Task: estimate the GGA-PBE result for Au₃Cu₂BiIn₂Sn in P3m1.
Answer: density 10.24 g/cm³, mean distance to the nearest neighbour 2.754 Å, lattice constant a 4.602 Å, lattice constant c 11.27 Å, mean distance from Bi to its 10 nearest neighbours 3.104 Å and mean distance from Cu to its 10 nearest neighbours 3.044 Å

Task: estimate the r²SCAN result for VNbO₄ in Pmma.
Answer: largest spin moment on one atom 1.622 μB

Q: What does r²SCAN give for indium on the magnesium site (InMg) (16-fold site) in Mg₁₆ScAl₁₂ in I-43m (1-in-16 replacement)?
A: The lattice constant a is 10.45 Å, the mean distance from the doped site to its 16 nearest neighbours is 3.265 Å and the change in volume per atom is 0.798 %.

Q: What does PBE+D3(BJ) give for a (010) slab of GaAl₂P₃ in Imm2 (slab thickness = 11.6 Å)?
A: The ionization potential is 5.55 eV.

Q: What does optB88-vdW give for a neutral H interstitial in NbSSe in Pm (36-atom cell, from the pure elements) (remark: doubtful: it includes the strain energy of another functional's geometry)?
A: The defect formation energy is -0.47 eV.

Task: estimate the rev-vdW-DF2 result for a neutral missing phosphorus atom (VP) in Au₂PbP₂ in Cmcm (relative to the pure elements, supercell of 30 atoms) (remark: doubtful: it includes the strain energy of another functional's geometry).
Answer: defect formation energy 2.17 eV

Q: What does PBEsol+U give for FeTeS in Pmn2₁?
A: The mean electron mass is 0.88 electron masses.

Task: estimate the PET-OMat-S (machine-learned potential) result for a (100) slab of ordered Ga₀.₅Al₀.₅As in C2 (slab thickness = 20.3 Å).
Answer: surface energy 0.64 J/m²

Q: What does GGA-PBEsol give for a (100) slab of Ti₃TaNi₂Al₆ in P2/m (slab thickness = 6.7 Å)?
A: The surface energy is 1.79 J/m².

Task: estimate the WC result for a (11-20) slab of CuYOS in R3m (slab thickness = 5.7 Å) (remark: doubtful: it includes the strain energy of another functional's geometry).
Answer: surface energy 0.97 J/m²

Task: estimate the GGA-PBE result for phosphorus on the carbon site (PC) (site 1 of 6) in SnSi₅C₆ in P3m1 (1-in-18 replacement).
Answer: substitution energy 1.77 eV

Task: estimate the optB88-vdW result for a freestanding sheet of MnBi₂Te₄ in R-3m (2L).
Answer: ionization potential 4.66 eV